DFT results

## reaction Ir(EtCp)(cod)* → Ir(cyclo[CH2CH2CHCHCH2CHCHCH])(EtCp)* + H* on Ir(100), cod: 1,5-cyclooctadiene
r²SCAN+rVV10//rev-vdW-DF2 results
remark: this method puts whole depositions too far uphill; an adsorbate's ring lies on the surface, and has nearly left its metal
ΔE of reaction with adsorbates at infinite separation: -3.52 eV